DFT results

We ran DD-r2SCAN on a substitutional Ir dopant in germanium (Ge) (overall spin moment 1 μB when the defect charge is 0, 0 μB when it is -1) (remark: the spin is unsure; such values missed their lab check) and found that its luminescence band width at 0 K for capture of a hole by the defect with charge -1 is 0.10 eV.

When Ga-site Co in indium gallium zinc oxide (InGaZnO<sub>4</sub>) (P2/m, monoclinic) (cation-ordered cell, M = 4 μB at charge 0, M = 3 μB at charge -1) is calculated with HISS (remark: such values missed their lab check), the luminescence band width at 0 K for capture of a hole by the defect with charge -1 is 0.52 eV.

We ran DFT-HSE06 on interstitial Ir in β-Si3N4 (P63/m) (net spin 1 μB at charge 0 and 0 μB at charge -1) (remark: such values missed their lab check) and found that its emission bandwidth at 0 K for electron capture by a center of charge 0 is 0.47 eV.

We ran DD-r2SCAN on Hf-site Au in monoclinic hafnium(IV) oxide (P2<sub>1</sub>/c, monoclinic) (overall spin moment 1 μB when the defect charge is -4, 0 μB when it is -5) (remark: it has rearranged away from the named sites; one charge is never the lowest (negative U); an unsure charge correction; the host also self-traps holes; such values missed their lab check) and found that its luminescence band width at 0 K for capture of a hole by the defect with charge -5 is 0.46 eV.